Simulation summary

r2SCAN predicts that a thin (110)-oriented layer of Rh-Pt-Ni-Al compound RhPt<sub>2</sub>Ni<sub>2</sub>Al<sub>5</sub> (thickness t ≈ 8 Å (ordered-cell indices)) has an electron work function of 4.85 eV.